First-principles data

α-cristobalite SiO2(101) with 4.9 single silanols per nm², band of the bend of OH bonded to Si (the lower in wavenumber of 2 such; one mode per cell) at the reacting site after the step O-Ru(EtCp)* + N2H4 → O-Ru(NHNH2)* + EtCpH (earlier: Ru(EtCp)(dmpd) binds at O-H and loses dmpd as Hdmpd; dmpd = 2,4-dimethylpentadienyl), 1.6 nm² cell
functional: GGA-PBEsol
remark: not checked against measurements; the product may have lower forms
per-cell infrared absorption intensity for light polarized normal to the surface: 8.4 km/mol